[transition-state theory on r2SCAN+rVV10 (no better than guessing on published processes)] amorphous Si3N4 with 4.3 NH2 and 4.3 NH per nm² versus amorphous SiO2 with 4.1 OH per nm², initial uptake of HfI4 with no inhibitor, precursor at 10 Pa (remark: this method missed its lab check on sticking probabilities; first steps on ideal surfaces, not a film's selectivity; one patch of a glass that a learned potential made; the reference surface relaxed to a lower form; the slab has a lower form; this approach missed its lab check on selectivity; uptake on Si3N4 may be too high): difference in log10 uptake rate between Si3N4 and SiO2 (150 °C, first minus second) = 0.0, difference in log10 uptake rate between Si3N4 and SiO2 (250 °C, first minus second) = 0.0, difference in log10 uptake rate between Si3N4 and SiO2 (350 °C, first minus second) = 0.0